Relaxed structures from a DFT study of Cl on O's site next to Si on Al's site in Al2O3 (R-3c)

They can include metastable forms and reference structures, such as a clean host or a free molecule. Learned potentials proposed many of the starting structures, and made any amorphous part.

A periodic cell (Al75ClO113Si, charge +2), relaxed in HSE06:
190
Lattice="4.7529 10.9763 -4.3267 7.1293 -9.6043 -4.3267 -11.8822 -1.372 -4.3267" pbc="T T T"
O -0.721 -1.476 -11.915
O 1.655 0.118 -11.913
O -0.92 1.371 -11.906
Al 0.001 0.004 -11.071
Al -0.004 -2.734 -10.582
Al -2.389 1.367 -10.573
Al 2.375 1.37 -10.577
O -1.625 -5.353 -9.72
O -3.822 -4.13 -9.746
O 0.929 -4.092 -9.73
O -1.653 -2.847 -9.741
O 3.109 -2.842 -9.733
O -4.044 -1.269 -9.73
O 0.722 -1.254 -9.747
O 5.482 -1.263 -9.732
O -1.465 0 -9.739
O 3.298 0.002 -9.732
O -4.048 1.253 -9.723
O 0.724 1.26 -9.745
O 5.482 1.257 -9.733
O -1.657 2.85 -9.739
O 3.104 2.851 -9.731
O -3.839 4.113 -9.729
O 0.922 4.114 -9.744
O -1.65 5.365 -9.737
Al -4.747 -5.497 -8.899
Al -2.386 -1.371 -8.902
Al 2.368 -1.369 -8.91
Al 7.135 -1.378 -8.903
Al -4.76 2.749 -8.888
Al -0.009 2.743 -8.924
Al 4.758 2.743 -8.902
Al -2.379 6.827 -8.871
Al 0.017 -5.434 -8.846
Al -4.753 -8.238 -8.41
Al -2.377 -4.112 -8.414
Al 2.387 -4.102 -8.405
Al -4.761 0.003 -8.399
Al -0.025 -0.005 -8.434
Al 4.766 -0.015 -8.425
Al 9.507 0.001 -8.413
Al -2.38 4.114 -8.419
Al 2.372 4.126 -8.422
Al -4.742 8.237 -8.413
O -0.919 -9.606 -7.564
O -3.098 -8.342 -7.581
O -5.477 -6.753 -7.58
O -3.295 -5.493 -7.583
O -5.48 -4.233 -7.575
O -0.733 -4.218 -7.561
O 4.03 -4.223 -7.566
O -3.108 -2.635 -7.578
O 1.643 -2.623 -7.569
O 6.407 -2.638 -7.58
O -5.699 -1.378 -7.554
O -0.933 -1.37 -7.575
O 8.591 -1.379 -7.577
O -3.119 -0.116 -7.572
O 1.63 -0.115 -7.593
O 6.404 -0.119 -7.571
O -0.736 1.485 -7.577
O 4.034 1.475 -7.577
O 8.777 1.479 -7.565
O -3.289 2.748 -7.565
O 1.439 2.744 -7.591
O 6.201 2.737 -7.56
O -5.48 4.012 -7.56
O -0.731 4.011 -7.583
O 8.775 3.998 -7.564
O -7.857 5.612 -7.574
O -3.106 5.599 -7.57
O 1.649 5.599 -7.571
O -5.673 6.873 -7.587
O -0.918 6.855 -7.561
O -3.098 8.122 -7.575
O -0.717 -6.734 -7.548
O 1.462 -5.461 -7.543
O 3.826 -1.355 -7.548
O -5.472 1.509 -7.539
O 4.009 3.984 -7.547
Al 2.377 1.366 -6.882
Al -7.128 -6.87 -6.73
Al -2.377 -6.855 -6.729
Al 2.38 -6.846 -6.712
Al -4.73 -2.77 -6.732
Al 4.757 -2.755 -6.741
Al -0.014 -2.739 -6.731
Al 9.518 -2.735 -6.732
Al -2.38 1.358 -6.735
Al 7.133 1.362 -6.732
Al -4.757 5.511 -6.728
Al 0.004 5.497 -6.733
Al 4.75 5.482 -6.729
Al -2.371 9.598 -6.724
Al -7.004 1.649 -6.561
Al -4.753 -5.495 -6.252
Al -2.395 -1.385 -6.261
Al 2.349 -1.395 -6.266
Al 7.157 -1.389 -6.275
Al 4.755 2.734 -6.263
Al -0.049 2.782 -6.296
Al 2.38 6.864 -6.253
Al 2.381 -9.6 -6.236
Al 0.003 -5.483 -6.225
Al 4.749 -5.491 -6.242
Al -9.491 2.799 -6.203
Al -4.667 2.792 -6.233
Al -2.372 6.858 -6.242
Al 7.131 6.86 -6.246
Al -7.038 -1.455 -6.11
O 3.104 -8.118 -5.396
O 0.921 -6.856 -5.391
O 5.68 -6.867 -5.41
O -1.647 -5.602 -5.399
O 3.106 -5.599 -5.397
O 7.87 -5.615 -5.437
O -8.769 -3.994 -5.416
O -4.015 -4.014 -5.413
O 0.726 -3.998 -5.397
O 5.482 -4.019 -5.404
O -6.178 -2.801 -5.378
O -1.461 -2.741 -5.404
O 3.299 -2.735 -5.403
O -8.749 -1.475 -5.415
O -4.04 -1.49 -5.412
O 0.711 -1.483 -5.415
O 5.507 -1.536 -5.44
O -6.394 0.143 -5.385
O -1.685 0.101 -5.418
O 3.026 0.158 -5.399
O 0.839 1.341 -5.443
O 5.644 1.344 -5.406
O -8.559 1.437 -5.378
O -3.828 1.381 -5.397
O -1.654 2.632 -5.408
O 2.992 2.584 -5.411
O 0.72 4.224 -5.423
O 5.455 4.209 -5.388
O -4.002 4.26 -5.399
O -1.451 5.489 -5.406
O 3.295 5.486 -5.404
O 0.738 6.742 -5.404
O 5.48 6.751 -5.408
O 3.111 8.35 -5.415
O 0.922 9.602 -5.408
O -6.319 2.712 -5.329
Al 4.805 -0.125 -4.665
Al 4.747 -8.23 -4.559
Al -2.376 -4.119 -4.567
Al 2.375 -4.118 -4.564
Al -0.105 -0.071 -4.572
Al -9.496 0.016 -4.559
Al -2.366 4.125 -4.556
Al 2.355 4.153 -4.573
Al 4.759 8.251 -4.58
Al -4.737 0.002 -4.55
Si 2.087 1.389 -4.319
Al 2.375 -6.862 -4.073
Al -4.741 -2.756 -4.071
Al 0.002 -2.769 -4.084
Al 4.755 -2.79 -4.081
Al -2.397 1.387 -4.081
Al -0.011 5.488 -4.091
Al 4.756 5.518 -4.09
Al -7.119 1.378 -3.998
O 1.478 0.077 -3.354
O 1.588 2.755 -3.376
O 4.041 -1.255 -3.268
O -0.744 1.243 -3.25
Cl 3.914 1.395 -3.253
O 1.643 -5.377 -3.235
O -0.921 -4.124 -3.241
O 3.826 -4.126 -3.239
O -3.098 -2.857 -3.243
O 1.654 -2.841 -3.249
O -5.481 -1.262 -3.248
O -0.716 -1.263 -3.241
O -3.297 -0.001 -3.243
O -5.47 1.266 -3.218
O -3.106 2.865 -3.237
O -0.92 4.112 -3.247
O 3.822 4.16 -3.211
O 1.646 5.342 -3.236
Al -2.384 -1.375 -2.398
Al 2.395 -1.37 -2.416
Al -0.027 2.736 -2.403
Al -0.031 0.016 -1.907
O 0.939 -1.342 -1.123
O -1.658 -0.109 -1.08
O 0.748 1.484 -1.108

A periodic cell (Al75ClO113Si), relaxed in HSE06:
190
Lattice="4.7529 10.9763 -4.3267 7.1293 -9.6043 -4.3267 -11.8822 -1.372 -4.3267" pbc="T T T"
O -0.722 -1.466 -11.909
O 1.644 0.113 -11.899
O -0.921 1.364 -11.899
Al -0.007 0.004 -11.053
Al -0.007 -2.719 -10.61
Al 2.36 1.346 -10.569
Al -2.376 1.365 -10.577
O -1.623 -5.377 -9.757
O 0.966 -4.057 -9.818
O -1.669 -2.829 -9.801
O -3.827 -4.128 -9.726
O 3.12 -2.836 -9.736
O -4.03 -1.262 -9.739
O 0.725 -1.256 -9.739
O 5.481 -1.257 -9.732
O -1.461 -0.002 -9.736
O 3.289 -0.011 -9.735
O -4.028 1.258 -9.747
O 0.713 1.257 -9.723
O 5.456 1.266 -9.737
O 3.024 2.838 -9.681
O -1.653 2.85 -9.729
O -3.802 4.122 -9.703
O 0.846 4.143 -9.657
O -1.657 5.386 -9.718
Al -4.747 -5.495 -8.885
Al 0.1 -5.337 -8.915
Al -2.375 -1.382 -8.905
Al 2.363 -1.377 -8.887
Al 7.131 -1.358 -8.885
Al -4.753 2.742 -8.904
Al -0.049 2.71 -8.856
Al -2.388 6.865 -8.884
Al 4.688 2.651 -8.814
Al -4.774 -8.239 -8.417
Al -2.368 -4.12 -8.429
Al 2.437 -4.092 -8.439
Al -4.747 -0.009 -8.419
Al -0.011 -0.018 -8.405
Al 4.749 -0.049 -8.404
Al 9.501 0.008 -8.401
Al -2.386 4.117 -8.396
Al -4.754 8.241 -8.421
Al 2.299 4.085 -8.294
O 1.57 -5.473 -7.745
O -0.736 -4.133 -7.738
O -0.924 -9.637 -7.596
O -5.476 -6.747 -7.555
O -5.47 -4.211 -7.563
O 4.062 -4.221 -7.581
O -3.106 -2.633 -7.584
O 1.654 -2.645 -7.565
O 6.405 -2.629 -7.561
O -5.673 -1.383 -7.583
O -0.923 -1.378 -7.571
O 3.826 -1.397 -7.567
O 8.576 -1.37 -7.572
O -3.107 -0.117 -7.576
O 1.636 -0.129 -7.564
O 6.397 -0.119 -7.569
O -5.474 1.48 -7.6
O -0.749 1.466 -7.565
O 8.77 1.485 -7.571
O -3.298 2.733 -7.575
O 6.189 2.729 -7.561
O -5.48 4.008 -7.601
O 8.817 3.991 -7.568
O -7.853 5.607 -7.606
O -3.104 5.616 -7.579
O -5.67 6.875 -7.605
O -0.935 6.866 -7.561
O -3.107 8.125 -7.573
O -3.149 -8.362 -7.543
O -3.319 -5.486 -7.527
O 4.017 1.39 -7.549
O 1.401 2.706 -7.535
O 3.882 3.794 -7.462
O -0.747 4 -7.546
O 1.624 5.619 -7.531
Cl -0.689 -6.783 -7.437
Al 2.338 -6.77 -6.793
Al -0.024 -2.837 -6.775
Al -7.118 1.394 -6.793
Al -4.752 5.499 -6.761
Al 4.754 5.498 -6.827
Al -7.126 -6.861 -6.717
Al -4.736 -2.725 -6.733
Al 4.762 -2.749 -6.725
Al 9.521 -2.742 -6.74
Al 2.367 1.338 -6.708
Al -2.389 1.363 -6.728
Al 7.122 1.364 -6.729
Al -0.021 5.494 -6.707
Al -2.385 9.599 -6.722
Al -2.63 -6.899 -6.595
Al 4.758 -5.489 -6.26
Al -7.131 -1.39 -6.275
Al -2.354 -1.379 -6.268
Al -4.745 2.759 -6.259
Al 2.361 -9.573 -6.249
Al -4.808 -5.434 -6.235
Al 2.358 -1.4 -6.246
Al 7.139 -1.381 -6.247
Al -9.483 2.748 -6.246
Al -0.01 2.736 -6.225
Al 4.736 2.723 -6.2
Al -2.377 6.863 -6.248
Al 2.359 6.888 -6.197
Al 7.154 6.857 -6.219
O -6.34 0.065 -5.458
O -6.398 2.617 -5.453
O -3.976 4.25 -5.474
O 3.086 -8.099 -5.401
O 5.678 -6.854 -5.404
O 3.104 -5.596 -5.424
O 7.875 -5.602 -5.391
O 0.733 -4.059 -5.385
O -8.778 -3.996 -5.409
O -4.045 -3.989 -5.39
O 5.493 -4.008 -5.405
O -1.458 -2.756 -5.412
O 3.308 -2.752 -5.404
O -6.216 -2.742 -5.406
O -8.778 -1.485 -5.416
O -4.01 -1.487 -5.419
O 0.717 -1.514 -5.393
O 5.486 -1.486 -5.407
O -1.652 0.11 -5.407
O 3.089 0.084 -5.398
O -8.565 1.333 -5.433
O -3.823 1.378 -5.414
O 0.911 1.359 -5.398
O 5.671 1.359 -5.401
O -1.646 2.628 -5.4
O 3.088 2.592 -5.366
O 0.726 4.225 -5.399
O 5.481 4.23 -5.432
O -1.449 5.496 -5.404
O 3.293 5.488 -5.429
O 0.716 6.758 -5.386
O 5.478 6.754 -5.442
O 3.072 8.382 -5.372
O 0.901 9.634 -5.4
O 0.888 -6.852 -5.331
O -1.683 -5.569 -5.301
Si -0.022 -5.483 -4.822
Al 4.754 -8.233 -4.573
Al -9.515 -0.008 -4.57
Al -4.686 -0.012 -4.572
Al -0.007 0.004 -4.569
Al 4.745 -0.006 -4.575
Al -2.369 4.117 -4.575
Al 2.377 4.116 -4.566
Al 4.751 8.24 -4.586
Al 2.468 -4.116 -4.514
Al -2.447 -4.024 -4.488
Al -7.037 1.184 -4.232
Al 2.431 -6.9 -4.057
Al -4.804 -2.724 -4.08
Al -0.015 -2.67 -4.054
Al 4.784 -2.724 -4.087
Al -2.366 1.388 -4.079
Al 2.371 1.366 -4.071
Al 0.004 5.495 -4.071
Al 4.756 5.497 -4.136
O -5.464 1.261 -3.26
O 3.833 4.122 -3.275
O 1.894 -5.395 -3.161
O 3.903 -4.075 -3.23
O 1.654 -2.865 -3.248
O -3.194 -2.806 -3.222
O 4.024 -1.258 -3.247
O -5.499 -1.237 -3.249
O -0.747 -1.211 -3.238
O -3.293 0.014 -3.245
O 1.452 -0.002 -3.242
O -0.721 1.28 -3.242
O 4.033 1.254 -3.25
O -3.092 2.865 -3.248
O 1.654 2.857 -3.231
O -0.907 4.119 -3.24
O 1.654 5.378 -3.246
O -1.044 -3.883 -3.145
Al -2.398 -1.356 -2.388
Al 2.372 -1.375 -2.406
Al 0.011 2.755 -2.401
Al -0.009 0.014 -1.925
O 0.915 -1.364 -1.097
O -1.656 -0.095 -1.083
O 0.726 1.487 -1.077

A periodic cell (Al75ClO113Si, charge -1, net moment 1 μB), relaxed in HSE06:
190
Lattice="4.7529 10.9763 -4.3267 7.1293 -9.6043 -4.3267 -11.8822 -1.372 -4.3267" pbc="T T T"
O -0.721 -1.469 -11.912
O 1.644 0.115 -11.896
O -0.922 1.365 -11.898
Al -0.007 0.001 -11.052
Al -0.006 -2.726 -10.614
Al -2.385 1.359 -10.579
Al 2.359 1.355 -10.566
O -1.624 -5.378 -9.756
O 0.968 -4.063 -9.816
O -1.672 -2.827 -9.81
O -3.828 -4.126 -9.73
O 3.122 -2.836 -9.739
O -4.026 -1.264 -9.737
O 0.725 -1.259 -9.742
O 5.48 -1.262 -9.731
O -1.461 -0.005 -9.736
O 3.292 -0.008 -9.738
O 0.707 1.247 -9.722
O 5.468 1.248 -9.738
O -4.026 1.25 -9.74
O -1.685 2.839 -9.725
O 3.025 2.824 -9.673
O -3.82 4.122 -9.717
O 0.738 4.08 -9.694
O -1.679 5.384 -9.721
Al -4.75 -5.494 -8.888
Al 0.101 -5.342 -8.902
Al -2.373 -1.386 -8.904
Al 2.37 -1.372 -8.891
Al 7.13 -1.361 -8.886
Al -4.763 2.741 -8.909
Al -0.073 2.696 -8.86
Al -2.393 6.867 -8.883
Al 4.716 2.677 -8.845
Al -4.772 -8.233 -8.414
Al -2.372 -4.126 -8.431
Al 2.438 -4.091 -8.441
Al -4.746 -0.01 -8.419
Al -0.005 -0.021 -8.406
Al 4.752 -0.028 -8.407
Al 9.505 0 -8.409
Al -2.398 4.116 -8.401
Al -4.755 8.241 -8.416
Al 2.291 4.107 -8.313
O -0.729 -4.109 -7.763
O 1.58 -5.479 -7.746
O -0.92 -9.643 -7.599
O -5.504 -6.747 -7.573
O -3.352 -5.487 -7.554
O -5.486 -4.209 -7.562
O 4.061 -4.216 -7.579
O -3.106 -2.638 -7.582
O 1.67 -2.621 -7.587
O 6.404 -2.628 -7.559
O -5.669 -1.382 -7.581
O -0.919 -1.379 -7.572
O 3.836 -1.378 -7.568
O 8.578 -1.373 -7.576
O -3.104 -0.122 -7.575
O 1.646 -0.111 -7.573
O 6.402 -0.117 -7.571
O 4.022 1.428 -7.557
O -5.472 1.474 -7.594
O -0.749 1.462 -7.564
O 8.778 1.475 -7.566
O -3.302 2.73 -7.576
O -5.484 4.005 -7.607
O 8.802 3.988 -7.57
O -7.851 5.604 -7.61
O -3.11 5.614 -7.58
O -5.669 6.877 -7.599
O -0.942 6.862 -7.559
O -3.109 8.126 -7.569
O -3.15 -8.358 -7.541
O 1.404 2.723 -7.537
O 6.203 2.722 -7.549
O 3.929 3.871 -7.495
O -0.767 3.995 -7.536
O 1.597 5.611 -7.491
Cl -0.711 -6.802 -7.445
Al 4.751 5.506 -7.068
Al 2.333 -6.795 -6.789
Al 0.005 -2.832 -6.778
Al -7.122 1.401 -6.8
Al -4.759 5.491 -6.767
Al -7.144 -6.867 -6.72
Al -4.741 -2.729 -6.729
Al 4.763 -2.738 -6.723
Al 9.528 -2.745 -6.745
Al -2.391 1.359 -6.727
Al 2.372 1.358 -6.716
Al 7.125 1.362 -6.725
Al -0.035 5.489 -6.696
Al -2.378 9.597 -6.722
Al -2.659 -6.874 -6.563
Al 4.757 -5.49 -6.258
Al -7.131 -1.386 -6.276
Al -2.344 -1.391 -6.264
Al -9.481 2.748 -6.251
Al -4.75 2.757 -6.265
Al 2.378 -9.582 -6.249
Al -4.828 -5.446 -6.235
Al 2.36 -1.382 -6.246
Al 7.145 -1.38 -6.249
Al -0.012 2.743 -6.227
Al 4.75 2.747 -6.211
Al -2.381 6.863 -6.248
Al 2.364 6.861 -6.201
Al 7.125 6.863 -6.219
O -6.339 0.061 -5.46
O -6.399 2.615 -5.451
O -3.975 4.246 -5.477
O 3.153 -8.138 -5.412
O 1.026 -7.001 -5.365
O 5.684 -6.857 -5.407
O 3.115 -5.593 -5.42
O 7.874 -5.604 -5.397
O -8.777 -3.993 -5.402
O -4.082 -3.982 -5.389
O 5.494 -4.004 -5.409
O 0.888 -3.835 -5.384
O -1.445 -2.78 -5.417
O -6.226 -2.736 -5.403
O 3.34 -2.72 -5.401
O -8.777 -1.48 -5.413
O -4.005 -1.491 -5.42
O 5.499 -1.476 -5.405
O 0.72 -1.436 -5.403
O -1.653 0.108 -5.407
O 3.097 0.101 -5.403
O -8.567 1.325 -5.448
O -3.823 1.375 -5.417
O 0.915 1.377 -5.397
O 5.672 1.362 -5.402
O -1.648 2.624 -5.398
O 3.092 2.608 -5.385
O 0.712 4.223 -5.385
O 5.493 4.219 -5.429
O -1.458 5.496 -5.399
O 3.276 5.481 -5.422
O 0.71 6.759 -5.379
O 5.475 6.767 -5.442
O 3.079 8.368 -5.386
O 0.911 9.619 -5.406
O -1.992 -5.642 -5.31
Si 0.013 -5.44 -5.222
Al 4.772 -8.244 -4.573
Al -9.516 -0.002 -4.566
Al -4.686 -0.019 -4.574
Al -0.005 0.019 -4.568
Al 4.75 0.001 -4.577
Al -2.372 4.113 -4.573
Al 2.376 4.123 -4.57
Al 4.754 8.232 -4.59
Al -2.455 -4.073 -4.514
Al 2.481 -4.09 -4.523
Al -7.037 1.181 -4.236
Al 4.753 5.495 -4.205
Al 2.427 -6.914 -4.088
Al -4.795 -2.736 -4.08
Al 0.021 -2.681 -4.085
Al 4.782 -2.719 -4.088
Al -2.369 1.382 -4.08
Al 2.375 1.374 -4.079
Al 0.003 5.495 -4.067
O -3.281 -0.004 -3.253
O -5.45 1.237 -3.28
O 4.035 1.259 -3.256
O -3.093 2.861 -3.25
O 3.831 4.124 -3.28
O 1.822 -5.389 -3.191
O 3.884 -4.082 -3.235
O -1.012 -3.954 -3.169
O -3.168 -2.828 -3.234
O 1.668 -2.842 -3.215
O -5.488 -1.252 -3.248
O 4.027 -1.25 -3.246
O -0.733 -1.231 -3.243
O 1.458 0.011 -3.234
O -0.723 1.275 -3.241
O 1.653 2.858 -3.236
O -0.911 4.117 -3.238
O 1.647 5.378 -3.238
Al -2.383 -1.375 -2.397
Al 2.377 -1.364 -2.395
Al 0.012 2.753 -2.398
Al -0.001 0.008 -1.926
O 0.919 -1.357 -1.086
O -1.641 -0.11 -1.083
O 0.726 1.486 -1.076

A periodic cell (Al75ClO113Si, charge +2), relaxed in DD-r2SCAN (32.2% exact exchange):
190
Lattice="4.7188 10.8976 -4.2966 7.0782 -9.5354 -4.2966 -11.797 -1.3622 -4.2966" pbc="T T T"
O -0.718 -1.465 -11.832
O 1.641 0.116 -11.83
O -0.914 1.36 -11.824
Al 0 0.003 -10.993
Al -0.005 -2.715 -10.51
Al -2.373 1.357 -10.501
Al 2.356 1.36 -10.505
O -1.615 -5.317 -9.653
O -3.797 -4.101 -9.679
O 0.92 -4.064 -9.662
O -1.642 -2.827 -9.674
O 3.086 -2.821 -9.666
O -4.016 -1.261 -9.663
O 5.442 -1.255 -9.665
O 0.716 -1.246 -9.679
O -1.456 -0.001 -9.672
O 3.272 0.001 -9.665
O -4.019 1.244 -9.656
O 5.442 1.248 -9.666
O 0.718 1.251 -9.678
O -1.646 2.828 -9.672
O 3.081 2.83 -9.664
O -3.813 4.083 -9.662
O 0.914 4.083 -9.676
O -1.639 5.327 -9.67
Al -0.01 2.723 -8.861
Al -4.714 -5.458 -8.837
Al 0.015 -5.395 -8.785
Al -2.37 -1.362 -8.84
Al 2.35 -1.36 -8.847
Al 7.083 -1.368 -8.841
Al -4.727 2.729 -8.826
Al 4.723 2.723 -8.84
Al -2.363 6.777 -8.809
Al -4.72 -8.179 -8.353
Al -2.361 -4.083 -8.357
Al -0.026 -0.006 -8.376
Al 4.731 -0.015 -8.368
Al 9.437 0 -8.356
Al -2.364 4.084 -8.362
Al 2.354 4.095 -8.364
Al -4.71 8.177 -8.356
Al 2.368 -4.074 -8.348
Al -4.728 0.003 -8.342
O -0.913 -9.537 -7.512
O -3.078 -8.282 -7.528
O -5.439 -6.706 -7.527
O -0.714 -6.687 -7.495
O -3.272 -5.454 -7.531
O 1.451 -5.422 -7.491
O -5.442 -4.203 -7.522
O -0.73 -4.188 -7.508
O 3.999 -4.193 -7.514
O -3.087 -2.618 -7.526
O 1.63 -2.606 -7.517
O 6.359 -2.621 -7.528
O -5.657 -1.369 -7.502
O -0.927 -1.361 -7.523
O 8.529 -1.37 -7.525
O 3.798 -1.346 -7.496
O -3.098 -0.115 -7.52
O 1.617 -0.115 -7.54
O 6.357 -0.118 -7.519
O -5.434 1.497 -7.487
O -0.732 1.473 -7.525
O 4.003 1.463 -7.525
O 8.712 1.468 -7.513
O -3.266 2.727 -7.513
O 1.428 2.723 -7.538
O 6.156 2.717 -7.508
O -5.443 3.984 -7.508
O -0.727 3.982 -7.53
O 3.978 3.955 -7.495
O 8.71 3.97 -7.512
O -7.802 5.571 -7.522
O -3.085 5.558 -7.518
O 1.636 5.558 -7.519
O -5.633 6.823 -7.535
O -0.912 6.806 -7.508
O -3.077 8.064 -7.523
Al 2.358 1.355 -6.833
Al -7.079 -6.821 -6.683
Al -2.361 -6.807 -6.682
Al 2.362 -6.798 -6.665
Al -4.697 -2.751 -6.685
Al -0.015 -2.72 -6.684
Al 4.722 -2.736 -6.694
Al 9.448 -2.717 -6.685
Al -2.364 1.348 -6.688
Al 7.08 1.351 -6.685
Al 4.715 5.442 -6.682
Al -4.724 5.471 -6.681
Al 0.002 5.456 -6.686
Al -2.355 9.528 -6.677
Al -6.954 1.637 -6.514
Al -0.05 2.761 -6.254
Al 2.363 -9.532 -6.194
Al -4.72 -5.457 -6.21
Al 4.713 -5.452 -6.2
Al 0.002 -5.444 -6.183
Al -2.379 -1.376 -6.219
Al 2.332 -1.385 -6.224
Al 7.104 -1.38 -6.233
Al 4.718 2.714 -6.221
Al -9.425 2.778 -6.163
Al -4.635 2.772 -6.191
Al -2.356 6.808 -6.2
Al 2.362 6.814 -6.211
Al 7.078 6.81 -6.204
Al -6.989 -1.445 -6.069
O 3.08 -8.061 -5.359
O 0.912 -6.807 -5.354
O 5.637 -6.818 -5.373
O -1.636 -5.562 -5.362
O 3.083 -5.558 -5.36
O 7.812 -5.575 -5.399
O -8.707 -3.967 -5.379
O -3.987 -3.987 -5.375
O 0.72 -3.97 -5.36
O 5.442 -3.992 -5.367
O -1.452 -2.722 -5.367
O 3.273 -2.716 -5.366
O -8.687 -1.465 -5.377
O -4.012 -1.479 -5.375
O 0.705 -1.472 -5.378
O 5.466 -1.526 -5.403
O -1.675 0.099 -5.381
O 3.003 0.155 -5.362
O 0.832 1.331 -5.405
O 5.601 1.334 -5.37
O -3.803 1.371 -5.36
O -1.643 2.614 -5.37
O 2.969 2.566 -5.375
O -3.975 4.228 -5.362
O 0.714 4.192 -5.385
O 5.415 4.177 -5.351
O -1.442 5.448 -5.368
O 3.27 5.446 -5.368
O 0.732 6.694 -5.367
O 5.44 6.703 -5.371
O 3.088 8.288 -5.378
O 0.914 9.532 -5.371
O -6.136 -2.781 -5.341
O -6.349 0.14 -5.348
O -8.5 1.427 -5.34
O -6.275 2.693 -5.292
Al 4.769 -0.125 -4.634
Al 4.712 -8.172 -4.527
Al -2.36 -4.09 -4.535
Al 2.357 -4.089 -4.533
Al -0.106 -0.071 -4.541
Al -9.429 0.015 -4.526
Al -4.704 0.002 -4.518
Al -2.351 4.095 -4.524
Al 2.337 4.124 -4.542
Al 4.724 8.191 -4.547
Si 2.071 1.378 -4.288
Al 4.719 -2.771 -4.054
Al 0 -2.749 -4.057
Al -2.381 1.377 -4.054
Al -0.012 5.448 -4.063
Al 4.721 5.478 -4.063
Al 2.357 -6.813 -4.046
Al -4.708 -2.737 -4.044
Al -7.069 1.368 -3.972
O 1.575 2.735 -3.351
O 1.466 0.076 -3.33
O 1.63 -5.34 -3.213
O -0.915 -4.095 -3.219
O 3.798 -4.097 -3.217
O -3.078 -2.836 -3.221
O 1.64 -2.821 -3.227
O -5.443 -1.254 -3.225
O -0.712 -1.255 -3.219
O 4.01 -1.248 -3.246
O -3.273 -0.001 -3.221
O -0.74 1.235 -3.229
O -5.432 1.257 -3.196
Cl 3.884 1.387 -3.231
O -3.086 2.843 -3.215
O -0.914 4.082 -3.225
O 3.794 4.13 -3.19
O 1.632 5.304 -3.214
Al -2.368 -1.366 -2.381
Al 2.376 -1.361 -2.399
Al -0.029 2.717 -2.385
Al -0.031 0.015 -1.895
O 0.93 -1.333 -1.116
O -1.646 -0.108 -1.073
O 0.742 1.473 -1.101
